Simulation summary

- the gas-phase protolysis Pt(MeCp)(CH3)3 + CH3C(O)OH → Pt(CH3C(O)O)(CH3)3 + MeCpH, MeCpH: 1-methylcyclopentadiene: ωB97X-D3(BJ) d(Pt–O) of the new bond in the first product 2.21 Å, Pt–O Mayer bond order in the first product (new bond) 0.64, Hirshfeld charge of Pt in the first product 0.57 e, newly formed H–C bond distance in product 2 1.11 Å, H–C Mayer bond order in the second product (new bond) 0.92
- the gas-phase protolysis Pt(MeCp)(CH3)3 + CH3CH2OH → Pt(CH3CH2O)(CH3)3 + MeCpH, MeCpH: 1-methylcyclopentadiene: ωB97X-D3(BJ) d(Pt–O) of the new bond in the first product 1.96 Å, Pt–O Mayer bond order in the first product (new bond) 0.69, Hirshfeld charge of Pt in the first product 0.53 e, newly formed H–C bond distance in product 2 1.11 Å, H–C Mayer bond order in the second product (new bond) 0.92
- the gas-phase protolysis Pt(CH3O)(CH3)(cod) + CH3OH → Pt(CH3O)2(cod) + CH4, cod: 1,5-cyclooctadiene: ωB97X-D3(BJ) d(Pt–O) of the new bond in the first product 1.96 Å, Pt–O Mayer bond order in the first product (new bond) 0.72, Hirshfeld charge of Pt in the first product 0.52 e, newly formed H–C bond distance in product 2 1.10 Å, H–C Mayer bond order in the second product (new bond) 1.00